DFT results

When Be on Ga's site next to Si on In's site in CuAu-I ordered InGaAs2 (P-4m2) (an ordered alloy) is calculated with DFT-HSE06, the pairing energy (positive = bound) for E_F at the VBM is 0.24 eV, the pairing energy (positive = bound) for E_F at midgap is 0.24 eV, the pairing energy (positive = bound) for E_F at the CBM is 0.24 eV and the pairing energy (positive = bound) for neutral pair from neutral constituents is 0.87 eV.